Simulation summary

compound  space group  case  theory  remark  result
adsorbate-free Ru (0001) facet  -  surface Ru atom (bonded to 9 Ru, and to Cl and Ta of the adsorbate; level with the adsorbate-free surface's top heavy atom) beside the adsorbed product of the step TaCl5 → TaCl4* + Cl*, 0.99 nm⁻² coverage  r2SCAN on r2SCAN+rVV10 geometries  the product may have lower forms  Q_Bader of Ru (ground state) 0.02 e; Bader atomic charge q(Ru) in the core-hole final state, hole charge counted -0.26 e
clean RuAl(110)  -  surface Ru atom (bonded to 6 Al and 4 Ru, and to C and S of the adsorbate; 0.2 Å above the adsorbate-free surface's top heavy atom) beside reacted thiophene (rearranged), 1.00 nm⁻² coverage  r2SCAN on r2SCAN+rVV10 geometries  other products may be lower  Q_Bader of Ru (ground state) -0.92 e; Bader atomic charge q(Ru) in the core-hole final state, hole charge counted -0.93 e
amorphous La2O3 with one added Ru atom  -  defect charge +4, energetically preferred site of each cell, arithmetic mean over cells  r²SCAN  a learned potential made the glass  Bader effective charge of Ru, positive for electron loss 1.65 e; spin moment of the whole cell (N↑ − N↓) 2 μ_B
Ti2CN  I41/amd  Ru substituting for C (Ru_C), chemically ordered alloy  r²SCAN  -  QTAIM atomic charge q(Ru) -1.21 e; magnetic moment on the Ru atom 0.0 μ_B; trace of the relaxation volume tensor 12.9 Å3; shortest ruthenium-titanium distance 2.30 Å